HISS gives P on the Si site paired with O in an interstitial position (P$_\text{Si}$–O$_\text{i}$) in β-silicon nitride (#176) (total magnetization (μB): 0 for q = +1, 1 for q = 0, metastable minimum for q = 0) (remark: the pair isn't bound at some charges; such values missed their lab check) a structural relaxation energy of the q = +1 state from the atomic positions of the q = 0 state of 1.97 eV, a Huang–Rhys factor S for relaxation in charge state +1 from the geometry of charge state 0 of 30, an accepting-mode phonon energy ħΩ for charge state +1, along the +1/0 configuration coordinate of 62 meV, a structural relaxation energy of the q = 0 state from the atomic positions of the q = +1 state of 1.52 eV, a Huang–Rhys factor S for relaxation in charge state 0 from the geometry of charge state +1 of 23 and an accepting-mode phonon energy ħΩ for charge state 0, along the +1/0 configuration coordinate of 62 meV. HSE06 on r2SCAN geometries predicts that a Zn atom (bonded to 3 O and 1 H; to 4 O without the defect; 1.67 Å from the defect) at an O vacancy holding one H (charge +1; as H on metal; the missing O was bonded to 5 Zn; nearest metals Zn at 1.9 Å, Zn at 2.0 Å, Zn at 2.1 Å, Zn at 2.4 Å and Zn at 2.5 Å) in amorphous oxide of In and Zn in the atomic ratio 1:2 (remark: such values missed their lab check; a learned potential made the glass) has a zinc-67 quadrupolar coupling C_Q of -15.0 MHz. r2SCAN+rVV10 predicts that a 6-cation-layer (0001) free-standing slab of La$_{2}$O$_{3}$ in the hexagonal P-3m1 phase (1 Lu on La sites per 53 Å² surface cell, in the second cation layer, 2×2 supercell, bare, hkl referred to 3.9 × 3.9 × 6.1 Å) (remark: not checked against measurements) has a solution energy (taking up bixbyite Lu2O3 and giving off hexagonal La2O3) of 0.548 eV per Lu and a change in vacuum-level discontinuity on dopant incorporation (surface near the dopants minus remote surface) of 0.06 eV. rev-vdW-DF2 predicts that the elementary step *N$_{2}$H$_{4}$ → 2 *NH$_{2}$ on Mo(321) in the presence of 12.6 preadsorbed NH species per nm² (cell cross-section 1.11 nm^2) (remark: not checked against measurements) has a reaction energy E$_{rxn}$, non-interacting separate adsorbates of -3.93 eV.